DFT results

In the lab, MgBi2O6 (P42/mnm) shows an optical gap of 1.61 eV (diffuse reflectance). Within HSE06, MgBi₂O₆ in No. 150 is found to have a calculated direct gap Eg^dir of 1.76 eV.

W3S11 in P21/m was studied in HSE06, where its calculated direct gap Eg^dir equals 0.74 eV and its bandgap calculated with spin–orbit coupling (SOC) equals 0.70 eV.

Within the study of adsorption in HSE06 (starting from r²SCAN's structures), the (110) surface of Pb5Ga6O14 in Cmc21 (slab: large) is found to have a ΔE_ads(OH) at the HSE06 level of 0.48 eV.

LuZr2As3 in P63/mmc was studied in r2SCAN, where its bulk modulus B equals 110 GPa.

CaSiTeO₆ in No. 188 was studied in r2SCAN, where its total magnetic moment per atom equals 0.0 μB per atom.

A (0 1 0) slab of IrBaO₃ in No. 15 was studied in r2SCAN, where its surface energy σ equals 0.8 J/m2.

Within r²SCAN+rVV10, MoGaAl in P3212 is found to have a total magnetic moment per atom of 0.0 μB per atom.

Y₂Si₂O₇ in No. 5 was studied in HSE06, where its calculated Eg equals 6.4 eV.